According to GGA-PBEsol, the band of the Si-Cl stretch of Cl bonded to Si (mixed with the motion of the slab's own bonds; one mode per cell) at the reacting site after the step SiMe3Cl → SiMe3* + Cl* on bare Si(100), with buckled dimers (p(2×2)) (1.2 nm² cell) (remark: the product may have lower forms) has an average length of the stretching bonds of 2.097 Å.

At the rev-vdW-DF2 level, the band of the C-C stretch of CH3 bonded to C (mixed with the wag of CH2 bonded to C and Si; one mode per cell) at the reacting site after the step O-H* + Si(nPr)Cl3 → O-Si(nPr)Cl2* + HCl on amorphous SiO₂ slab bearing 4.1 OH per square nanometer of surface (cell covering 1.5 square nanometres) (remark: one small patch, and a learned potential made the glass; the product may have lower forms) shows an average length of the stretching bonds of 1.528 Å.